First-principles data

The reaction Hf(NEtMe)4 → Hf(NEtMe)3* + NEtMe* (Hf(NEtMe)4 = tetrakis(ethylmethylamido)hafnium) at a full inhibitor layer of butanethiol (bound by BuSH → C4H9* + S* + ½ H2; 2.7 per nm²) on bare W(110) (1.48 nm² cell) was studied in r2SCAN+rVV10 (remark: the inhibitors move aside, over an unknown barrier), where its Hf–N distance between the reacting atoms in the transition state equals 2.84 Å and its N–W distance between the reacting atoms in the transition state equals 2.22 Å.